Computed values

| crystal | space group | case | theory | result |
|---|---|---|---|---|
| Ga2SeS | - | sheet, +1% biaxial strain in its plane | PBE | wavenumber of the lowest-lying optical phonon at the Brillouin zone centre (negative if imaginary) 60.78 1/cm |
| ZrTa7C8 | P2/m | at 7.5 GPa | LDA | DOS within ~0.4 eV of EF 0.312 states/eV per atom |
| Zn₅S₃SeTe | No. 160 | - | PET-OMat-S (machine-learned potential) | wavenumber of the lowest-lying optical phonon at the Brillouin zone centre (negative if imaginary) 35.68 1/cm |
| TiMo₂ReS₈ | No. 25 | +1% biaxial strain in the (010) plane | LDA | DOS within ~0.4 eV of EF 0.452 states/eV per atom |
| defect chalcopyrite mercury gallium telluride | - | - | MACE-MPA-0 (machine-learned potential) | atomic volume 33.8 Å³/atom |
| InAu₇O₄ | No. 12 | - | PBEsol0 | calculated band gap Eg 1.98 eV |
| Mg₃FeSi₂O₈ | No. 26 | -1% biaxial strain in the (001) plane | r2SCAN | atomic volume 10.3 Å³/atom |
| Sn2GeSiO8 | Pmmm | - | r2SCAN+rVV10 | calculated direct gap Eg,dir 1.604 eV |